First-principles data

Formula	Theory	Ta-Si distance (new bond in the first product) [Å]	Ta-Si Mayer bond order (new bond in the first product)	Hirshfeld charge on the Ta in the first product [e]	H-C distance (new bond in the second product) [Å]	H-C Mayer bond order (new bond in the second product)
silylation channel of the gas-phase Ta(CH3)3Cl2 + SiH4 reaction leading to Ta(SiH3)(CH3)2Cl2 + CH4	ωB97X-D3(BJ)	2.62	1.01	0.57	1.10	1.00